Calculated properties

| compound | symmetry | system | method | remark | effective mass of electrons [m₀] |
|---|---|---|---|---|---|
| BiLiO12V4 | P-1 | under an applied pressure of 7.5 GPa | LAK | doubtful | 2.61 |
| ordered Cd0.4Zn0.6S | R3m | under biaxial strain of -2% in the (11-20) plane | DFT-PBEsol | - | 0.15 |
| ordered Mg0.25Cd0.75Se | Amm2 | [100] axis strained uniaxially by +1.5% | DFT (r2SCAN) | - | 0.13 |
| BaCu2O2 | I41/amd | - | DFT-PBE | - | 0.36 |
| HfLaNaO6Ti | F-43m | - | DFT (r2SCAN) | doubtful | 0.67 |
| ordered Ga0.5Al1.5O3 | Cm | under biaxial strain of +1% in the (100) plane | DFT-PBE | - | 0.34 |
| ordered In0.5Al0.5N | P3m1 | - | DFT (r2SCAN) | - | 0.18 |
| CsLuTi2O6 | Amm2 | at 6 GPa | DFT (r2SCAN) | - | 1.45 |
| AlGeHSr | P3m1 | - | DFT-PBE | - | 0.22 |
| Al2HfO6Sr | R32 | - | rSCAN | - | 0.72 |
| Sn3SiO8 | C2 | on the lattice of SiGe3O8 | DFT-PBEsol | - | 0.37 |
| ordered Sn0.625Ge0.375O | Imm2 | (001) biaxial strain, ε∥ = +2.25%, ε⊥ = 0 | rVV10 | - | 0.33 |
| GeO8Ti3 | Cm | under biaxial strain of -3% in the (100) plane | revPBE | doubtful | 0.97 |
| AgHV2O6 | R3 | - | DFT-PBEsol | - | 1.64 |
| ordered MoSSe0.25Te0.75 | Pm | under biaxial strain of +0.5% in the (001) plane | PBE+D3(BJ) | - | 0.68 |
| pyrochlore Lu2O7Ti2 | - | under an applied pressure of 2 GPa | vdW-DF2 | - | 1.08 |
| Sn3GeSSe7 | - | sheet | DFT-PBEsol | doubtful | 0.35 |
| O6Pb2SnTi | P4mm | - | DFT (LDA) | - | 0.49 |
| HgMgS6Zn4 | R3m | - | DFT (LDA) | - | 0.16 |
| GaInO3 | Cm | [010] axis strained uniaxially by -2% | DFT (r2SCAN) | - | 0.21 |
| GeS | - | freestanding sheet, at the lattice parameters of GeSe | WC | - | 0.31 |
| ordered LiTa0.5Nb0.5O3 | P4/m | - | DFT-PBEsol | - | 0.44 |
| NaAuSe | Cmme | - | DFT-PBE | - | 0.52 |
| ordered In0.6Al0.4P | R3m | - | DFT (r2SCAN) | - | 0.37 |